* Mg5SnSTeSe4 (Cm): HSE06 hybrid DFT calculated minimum vertical band gap 2.151 eV
* ordered AlP0.5As0.5 (R-3m): optB88-vdW harmonic mean of the directional hole effective masses 0.197 m_0
* Ga2NP (R3m), under 8 GPa: DFT (PBEsol) density of states within about 0.2 eV of the Fermi energy 0.077 states/eV per atom
* SnZn4Te5 (R-3m): TASK calculated E_gap 0.00 eV
* MgZn5Se2Te4 (P3m1), using the MgCd5Se2Te4 cell parameters: HSEsol calculated E_gap 1.17 eV
* AuGaTeSe (P4mm), using the AuInTeSe cell parameters: DFT (PBEsol) density of states within about 0.2 eV of the Fermi energy 0.455 states/eV per atom
* Pb4SnSe5 (R-3m): HSE06 hybrid DFT calculated minimum vertical band gap 0.521 eV
* LaSn (Pm-3m): RPA@r²SCAN (remark: doubtful: it includes the strain energy of another functional's geometry) enthalpy of formation -0.64 eV atom⁻¹
* Pd3Co2AgIn2 (R3m): HSE06 hybrid DFT density of states within about 0.2 eV of the Fermi energy 0.309 states/eV per atom, spin polarisation of the electronic states near the Fermi level -16.19 %, largest on-site spin moment 2.570 μ_B
* LaYO3 (R-3), +1.5% isotropic strain within the (11-20) plane: HSE06 hybrid DFT calculated E_gap 5.52 eV
* CoPtPd2 (Pmmm): r2SCAN meta-GGA minimum optical phonon frequency ω_min at the Γ point (imaginary modes negative) 71.97 cm⁻¹
* InAlSe2 (I-42d): DFT (PBEsol) atomic volume 26.4 Å^3/atom
* B1 ZrN, +2.25% [001]/[110] shear strain: MN15-L density of states within about 0.2 eV of the Fermi energy 0.315 states/eV per atom, ⟨vF⟩ 10.63 10⁵ m/s
* PbB2HfO6 (R-3): MACE-MPA-0 (machine-learned potential) C44 34.55 GPa, Poisson's ratio (Voigt–Reuss–Hill average) 0.308, speed of sound (longitudinal, polycrystalline) 5.011 km s⁻¹, polycrystalline shear wave velocity 2.642 km s⁻¹, Debye temperature ΘD from the average sound velocity 377.6 K
* Ag2CdSnSe2Te2 (C2): DFT (PBEsol) bulk modulus B0 48 GPa
* CoPt (Pmma), under 20 GPa: HSE06 hybrid DFT density of states within about 0.2 eV of the Fermi energy 0.371 states/eV per atom, spin polarisation of the electronic states near the Fermi level -38.27 %, largest on-site spin moment 2.366 μ_B; vs expt.: CoPt (CuAuI type, P4/mmm) at ambient pressure: ordered moment 1.6 μB (for Co, ordered)
* Ge2TeSe6 (C2/m), +0.8% isotropic strain within the (010) plane: r²SCAN+rVV10 atomic volume 24.9 Å^3/atom
* CoNi3GeSi3 (Pm): PET-OMat-S (machine-learned potential) (remark: without LO-TO splitting) highest-frequency Γ mode without LO–TO splitting 406 cm⁻¹
* ordered Mg0.5Zn0.5S (P1), P1 ordered phase: PET-OMAD-S (machine-learned potential) enthalpy of formation -1.11 eV atom⁻¹
* ordered Ga0.5Al0.5Se0.75S0.25 (P3m1), under 3 GPa: HSE06@PBE calculated minimum vertical band gap 2.341 eV
* SrLaRu2Pb2 (P4mm): DFT (PBEsol) enthalpy of formation -0.18 eV atom⁻¹
* InSCl (R3m): HSE06+D3 calculated minimum vertical band gap 3.201 eV, VRH shear modulus G 9.51 GPa, E_VRH 24.88 GPa, C11 60.36 GPa, C12 18.03 GPa, C13 12.00 GPa
* Ti7Te (Fm-3m): DFT (PBEsol) Poisson's ratio (Voigt–Reuss–Hill average) 0.349
* Ba4Sn2As5 (P2/m): r2SCAN meta-GGA enthalpy of formation -0.86 eV atom⁻¹